Calculated properties

NbNiGe (Pnma) was studied in DFT-r2SCAN, where its density of states within about 0.4 eV of the Fermi level equals 0.589 states/eV per atom. Within DFT-r2SCAN, the (11-20) Zr₂S₃ surface (R-3) (9.2 Å slab) is found to have a mean distance to the nearest neighbour of 2.517 Å, a distance between the film's outermost nuclei of 9.069 Å and a shortest distance between two atoms of 2.448 Å. A neutral missing Al atom (next to 2 N) in Al₂Ga₆N₅As₃ (P1) (supercell size: 32 atoms) was studied in DFT-HSE06, where its density of states within about 0.4 eV of the Fermi level equals 0.083 states/eV per atom. A Sn-for-In substitution in In₂MgSr₂ (P4/mbm) (on 1 of 12 sublattice sites) was studied in HSE03, where its density of states within about 0.4 eV of the Fermi level equals 0.687 states/eV per atom. The (100) surface of Pd8InAl2 (C2/m) (12.9 Å film) was studied in DFT-PBEsol, where its work function equals 4.5 eV. Within DFT-HSE06, BaCa3Mg4P4H4 (I4mm) is found to have an energy of mixing from BaMgPH and CaMgPH in the P4/nmm structure of 11.99 meV/atom. GaAl₂InAs₂P₂ (Pmm2) was studied in DFT-HSE06, where its mean distance from Al to its 4 nearest neighbours equals 2.421 Å. Ir substituting for Pb in rock-salt PbTe (Fm-3m) (1 in 16) was studied in DFT-r2SCAN, where its lattice constant a equals 6.486 Å, its mean distance from the doped site to its 6 nearest neighbours equals 2.770 Å and its change in volume per atom equals -2.333 %. the (100) AgW surface (Cmme) (9.4 Å slab) was studied in r²SCAN+SOC, where its work function equals 4.0 eV. the (11-20) Au₃RbSi surface (R3m) (13.6 Å slab) was studied in DFT (LDA) (remark: doubtful), where its work function equals 3.8 eV. Within SevenNet-l3i5 (machine-learned potential), Pd4Te (P-421c) is found to have an elastic constant C44 of 22.49 GPa, a highest zone-centre vibration of the computed cell of 189.2 cm⁻¹, a Poisson's ratio (Hill average) of 0.408, a longitudinal speed of sound in a polycrystal of 3.784 km/s, a transverse speed of sound in a polycrystal of 1.491 km/s and an elastic Debye temperature of 193.2 K. Within DFT-HSE06, TiGeO4 (I41md) is found to have a calculated widest gap near the Fermi level of 3.168 eV and a calculated gap between filled and empty levels of 3.168 eV. Within DFT-r2SCAN, the (110) In₂AuPd surface (Fm-3m) (9.4 Å slab) is found to have a work function of 4.4 eV. An Ag-for-Rh substitution in Ga₂RhRu (P4/mmm) (on 1 of 8 sublattice sites) was studied in PET-MAD-S 1.6 (machine-learned potential), where its substitution energy equals 1.5 eV. A neutral missing Al atom in AlAg₅ (P4/mmm) (supercell size: 24 atoms, chemical potential limit: Ag-rich) was studied in DFT-PBEsol (remark: doubtful), where its defect formation energy equals 0.7 eV. HfPtNiZn (I-4m2) was studied in r²SCAN+SOC, where its density of states within about 0.4 eV of the Fermi level equals 0.430 states/eV per atom.